Calculated properties

According to HSE06, polar orthorhombic (Pca21) HfO2 with Er on 12.5% of the cation sites and compensating vacancies on 3.12% of the O sites (stress-free, one quasi-random Hf28Er4O62 cell) has a mean static permittivity (at fixed strain) of 21.6, a static permittivity along the long axis a (at fixed strain) of 18.7, a static permittivity along b (at fixed strain) of 21.9 and a static permittivity along the polar axis c (at fixed strain) of 24.4. According to LDA, anatase TiO2 with 1 Al for Ti and 1 interstitial Li in 16 formula units (lowest arrangement found, stress-free, space group C2, the ideal anatase cell's axes a ≤ b, single domain at 0 K and fixed strain) (remark: the same calculation in r2SCAN+rVV10 missed its lab check) has a mean static permittivity of 42.4, a static permittivity along a of 49.7, a static permittivity along b of 49.7 and a static permittivity along c of 27.8.